Computed values

hexagonal Sc6NiIn2 [#189]; r²SCAN; avg. Bader charge (Sc): 1.27 e; avg. Bader charge (Ni): -3.10 e; avg. Bader charge (In): -2.27 e
ScTaN2 [P63/mmc]; r²SCAN; bulk modulus: 293 GPa
ZrTi2 [Cmcm]; r²SCAN; Zr 4d orbital occupancy per atom: 3.3; mean energy of the filled zirconium 4d states measured from the Fermi level: -1.67 eV; Ti 3d orbital occupancy per atom: 2.9; mean energy of the filled titanium 3d states measured from the Fermi level: -1.31 eV
orthorhombic Zr2VCo2 [#71]; r²SCAN; mean atomic volume: 15.8 A^3/atom